{"compound": "N_S substitution with a neighbouring V_S on the far side of free-standing 1L 2H-MoS2", "method": "r2SCAN+rVV10", "remark": "not checked against measurements", "formation energy when neutral (from N2 gas and α-S) [eV]": 3.96}
{"compound": "amorphous phase of In-Ga-Zn-O with 2:1:2 cation stoichiometry", "system": "Zn atom (bonded to 4 O; 2.25 Å from the defect) at an O vacancy holding one H (charge -1; as H on metal; the missing O was bonded to 3 In and 1 Ga; nearest metals Ga at 1.6 Å, In at 2.2 Å, In at 2.4 Å, In at 2.5 Å and Ga at 3.4 Å)", "method": "HSE06 on r2SCAN geometries", "remark": "such values missed their lab check; a learned potential made the glass; the structure isn't a minimum in HSE06; it may ionize in a larger cell; metals trap two of the electrons, and in HSE06 such forms are almost never as stable as charge +1", "quadrupole coupling C_Q of ⁶⁷Zn [MHz]": 29.2}
{"compound": "surface reaction CHCHCHCHC* + O* ⟶ CHCCHCHC* + OH* on the Ni(111) slab", "method": "r2SCAN+rVV10//rev-vdW-DF2", "remark": "not checked against measurements", "reaction energy (each species adsorbed separately) [eV]": -0.05}
{"compound": "β-Si3N4(0001) (6.0 NH2/nm², 6.0 NH/nm²)", "system": "surface N atom (bonded to Si, and to Mo of the adsorbate; accepting an H bond from N; level with the adsorbate-free surface's top heavy atom) beside the adsorbed product of the step N-MoF5* + NH3 → N-MoF4(NH2)* + HF (earlier: MoF6 binds at N-H and loses F as HF), adsorbed at a surface density of 0.67 × 10¹⁴ per cm²", "method": "HSE06 ΔSCF on r2SCAN+rVV10 geometries", "remark": "its lab check passed, but had no case like this; the product may have lower forms; less sure, as electrons probably drifted into a level that the hole pulls down", "core-level N 1s binding energy (from the vacuum level of the adsorbate-free surface, calibrated to one measured line) [eV]": 401.00, "core-level N 1s binding-energy shift (relative to the substrate's own line) [eV]": 0.57}
{"compound": "clean (111) surface of aluminum", "system": "surface Al atom (bonded to 9 Al, and to W of the adsorbate; level with the adsorbate-free surface's top heavy atom; Al-Al 2.76 to 2.86 Å, Al-adsorbate W 2.55 Å) beside reacted WF6 (split into F5W (on Al) and F (on Al)), adsorbed at a surface density of 0.91 × 10¹⁴ per cm²", "method": "PBEsol ΔSCF on r2SCAN+rVV10 geometries", "remark": "its lab check passed, but had no case like this; other products may be lower", "core-level Al 2p3/2 binding energy (from the Fermi level, calibrated to one measured line) [eV]": 72.27, "core-level Al 2p3/2 binding-energy shift (relative to the substrate's own line) [eV]": -0.37}
{"compound": "cyclohexene adsorbed on α-cristobalite SiO2(101) with 4.9 single silanols per nm²", "system": "adsorbed without dissociation, 0.61/nm²", "method": "r2SCAN+rVV10", "net Bader charge on the adsorbate [e]": 0.05, "vacuum level shift on adsorption [eV]": -0.22}
{"compound": "isolated atom of zirconium", "system": "lowest-energy spin-unrestricted solution found", "method": "scalar-relativistic CCSD(T)", "net number of unpaired spins": 2}
{"compound": "N interstitial at the coincidence-lattice interface between RuAl(110) and Ti(0001)", "system": "minimum-energy interstitial site, Γ = 1/(1.26 nm²), surface cells 10:18, twist θ = 5.3°, strain ε(Ti) = -2.2% and -4.2%", "method": "DFT-r2SCAN", "remark": "not checked against measurements; an idealized interface, with no sites tried inside the Ti", "segregation energy from an interstitial site in bulk RuAl (negative if bound) [eV]": -2.44}